Calculated properties

tetragonal AgSc4Zr (space group P4/mmm), in the MgSc4Zr lattice by r²SCAN -> resistivity at 300 K 98.6 μΩ cm